formula  space group  system  theory  low-frequency dielectric constant  experimental value
lithium hydride (LiH)  R3m  -4.5% (0001) biaxial strain  r2SCAN+D4  11.0  unstrained LiH (Fm-3m): static permittivity 12.9 (298 K, 7Li isotope)
beta-aluminium titanate  -  -  GGA-PBEsol  14.4  -